Computed values

formula & case & functional & result \\
\hline
insertion channel of the gas-phase SiH2 + TiF4 reaction leading to Ti(SiH2F)F3 & - & ωB97X-D3(BJ) & Ti-F distance (reacting bond in the first reactant) 1.74 Å; Ti-F Mayer bond order (reacting bond in the first reactant) 0.98; Hirshfeld charge on the Ti in the first reactant 0.84 e \\
ligand redistribution TiF4(g) + Zn(C2H5)2(g) → Ti(C2H5)F3(g) + Zn(C2H5)F(g) & - & ωB97X-D3(BJ) & Ti-F distance (reacting bond in the first reactant) 1.74 Å; Ti-F Mayer bond order (reacting bond in the first reactant) 0.98; Hirshfeld charge on the Ti in the first reactant 0.84 e; Zn-C distance (reacting bond in the second reactant) 1.96 Å; Zn-C Mayer bond order (reacting bond in the second reactant) 0.97; Hirshfeld charge on the Zn in the second reactant 0.48 e \\
gas-phase ligand-exchange TS for WF6 + TiCl4 → WClF5 + TiCl3F & step 1 of 2 on the singlet surface & ωB97X-D3(BJ) & Ti-F distance (bond that the reaction forms) 2.28 Å; Ti-F Mayer bond order (bond that the reaction forms) 0.18 \\
an intermediate of the gas-phase ligand exchange TiF4 + AlI3 → TiF3I + AlFI2 & singlet, with both the old and the new bonds & ωB97X-D3(BJ) & Ti-F distance (bond that the reaction breaks) 2.10 Å; Ti-F Mayer bond order (bond that the reaction breaks) 0.33; Al-I distance (bond that the reaction breaks) 2.52 Å; Al-I Mayer bond order (bond that the reaction breaks) 0.88; Ti-I distance (bond that the reaction forms) 2.96 Å; Ti-I Mayer bond order (bond that the reaction forms) 0.51 \\
an intermediate of the gas-phase ligand exchange TiF4 + BH3 → TiHF3 + BH2F & singlet, with both the old and the new bonds & ωB97X-D3(BJ) & Ti-F distance (bond that the reaction breaks) 2.06 Å; Ti-F Mayer bond order (bond that the reaction breaks) 0.32; B-H distance (bond that the reaction breaks) 1.26 Å; B-H Mayer bond order (bond that the reaction breaks) 0.75; Ti-H distance (bond that the reaction forms) 2.04 Å; Ti-H Mayer bond order (bond that the reaction forms) 0.23 \\
gas-phase reaction of TiF4 with Al(N(CH3)2)3 giving Ti(N(CH3)2)F3 and Al(N(CH3)2)2F by ligand exchange & - & ωB97X-D3(BJ) & Ti-F distance (reacting bond in the first reactant) 1.74 Å; Ti-F Mayer bond order (reacting bond in the first reactant) 0.98; Hirshfeld charge on the Ti in the first reactant 0.84 e; Al-N distance (reacting bond in the second reactant) 1.78 Å; Al-N Mayer bond order (reacting bond in the second reactant) 1.11; Hirshfeld charge on the Al in the second reactant 0.58 e \\
the product complex of the gas-phase abstraction TiF4 + H → TiF3 + HF & doublet & ωB97X-D3(BJ) & Ti-F distance (bond that the reaction breaks) 2.10 Å; Ti-F Mayer bond order (bond that the reaction breaks) 0.37; H-F distance (bond that the reaction forms) 1.03 Å; H-F Mayer bond order (bond that the reaction forms) 0.68 \\
formation of TiF3 and HF from TiF4 and a free H atom via gas-phase abstraction & - & ωB97X-D3(BJ) & Ti-F distance (reacting bond in the first reactant) 1.74 Å; Ti-F Mayer bond order (reacting bond in the first reactant) 0.98; Hirshfeld charge on the Ti in the first reactant 0.84 e \\
gaseous TiF2Cl2 & name: dichlorodifluorotitanium & ωB97X-D3(BJ) & Ti-F distance (center to ligand) 1.735 Å; Ti-Cl distance (center to ligand) 2.168 Å; Cl-Ti-Cl angle 110 degrees; smallest Cl-Ti-F angle 109 degrees; largest Cl-Ti-F angle 110 degrees; F-Ti-F angle 109 degrees \\
the gas-phase insertion TiF4 + SiF2 → Ti(SiF3)F3 & - & ωB97X-D3(BJ) & Ti-F distance (broken bond, in the product) 3.47 Å; Ti-F Mayer bond order (broken bond, in the product) 0.03; Ti-Si distance (new bond in the product) 2.56 Å; Ti-Si Mayer bond order (new bond in the product) 0.94; Si-F distance (new bond in the product) 1.59 Å; Si-F Mayer bond order (new bond in the product) 1.16 \\
gaseous TiF(OH)2⁻ & singlet, anion of: fluorodihydroxotitanium & ωB97X-D3(BJ) & Ti-F distance 1.853 Å; Ti-O distance (center to ligand) 1.898 Å; F-Ti-O angle 120 degrees; O-Ti-O angle 119 degrees \\
reaction of TiF4 with CH3OH to form Ti(CH3O)F3 and HF in the gas phase & - & ωB97X-D3(BJ) & Ti-F distance (reacting bond in the first reactant) 1.74 Å; Ti-F Mayer bond order (reacting bond in the first reactant) 0.98; Hirshfeld charge on the Ti in the first reactant 0.84 e; H-O distance (reacting bond in the second reactant) 0.96 Å; H-O Mayer bond order (reacting bond in the second reactant) 0.98 \\
gaseous TiF4(NMe3) & name: tetrafluoro(trimethylamine)titanium & ωB97X-D3(BJ) & Ti-F distance (center to ligand) 1.773 Å; Ti-N distance 2.304 Å; smallest F-Ti-F angle 98 degrees; largest F-Ti-F angle 118 degrees; smallest F-Ti-N angle 82 degrees; largest F-Ti-N angle 180 degrees \\
TS of the silylation TiF4(g) + SiHCl3(g) → Ti(SiCl3)F3(g) + HF(g) & reaction path with 2S+1 = 1 & ωB97X-D3(BJ) & Ti-F distance (breaking bond) 2.03 Å; Ti-F Mayer bond order (breaking bond) 0.45; H-Si distance (breaking bond) 1.88 Å; H-Si Mayer bond order (breaking bond) 0.25; Ti-Si distance (forming bond) 2.77 Å; Ti-Si Mayer bond order (forming bond) 0.64 \\
gas-phase ligand substitution of TiF4 with SiH3N(CH3)2, giving Ti(N(CH3)2)F3 and releasing SiH3F & - & ωB97X-D3(BJ) & Ti-F distance (reacting bond in the first reactant) 1.74 Å; Ti-F Mayer bond order (reacting bond in the first reactant) 0.98; Hirshfeld charge on the Ti in the first reactant 0.84 e; Si-N distance (reacting bond in the second reactant) 1.72 Å; Si-N Mayer bond order (reacting bond in the second reactant) 1.11; Hirshfeld charge on the Si in the second reactant 0.34 e \\
TiF4···SiH3 pre-reaction complex for gas-phase abstraction leading to TiF3 + SiH3F & spin doublet & ωB97X-D3(BJ) & Ti-F distance (bond that the reaction breaks) 1.76 Å; Ti-F Mayer bond order (bond that the reaction breaks) 0.96; Si-F distance (bond that the reaction forms) 3.17 Å; Si-F Mayer bond order (bond that the reaction forms) 0.00 \\